## Pt3Al in Pm-3m
r2SCAN results
electronic density of states near the Fermi level (within about 0.4 eV): 0.572 states/eV per atom
GH: 101.5 GPa
VRH-averaged elastic modulus E: 268.2 GPa
single-crystal elastic constant C11: 352.6 GPa
single-crystal elastic constant C12: 197.6 GPa
single-crystal elastic constant C44: 121.7 GPa

## K2Na3LiNi2O4 in C222
PBEsol results
formation energy from the elements: -1.10 eV atom⁻¹

## InPt3 in C2/m, monoclinic, neutral platinum vacancy (V_{Pt}) (site 3 of 3), 32-site supercell, μ_Pt at the Pt-rich limit
PBEsol results
remark: doubtful: it relaxed to a cell whose proportions differ from the given one's by over 8%
energy of formation: 0.86 eV

## CN3Ti6V2 in Cm, monoclinic
vdW-DF2 results
electronic density of states near the Fermi level (within about 0.4 eV): 0.696 states/eV per atom

## SSe4Sn5 in C2/m, monoclinic, (100) surface plane, film thickness 12.1 Å
r2SCAN results
remark: doubtful: the cells may differ in a second way, such as a distortion that only some of them made, so their differences needn't come from the stated change
γ_surf: 0.11 J/m2

## Al6SO2Se6 in Imm2
PBEsol results
formation energy from the elements: -1.24 eV atom⁻¹

## MgPb3S5Sn in R3m, rhombohedral, (11-20) surface plane, film thickness 6.1 Å
PBEsol results
γ_surf: 0.55 J/m2

## FNaNiO4S in C2/c, monoclinic, lithium incorporated on the sodium sublattice (Li_{Na}), 1 in every 4 substituted
r²SCAN+rVV10 results
remark: not the ground state; doubtful: it includes the strain energy of another functional's geometry
substitutional energy: 0.06 eV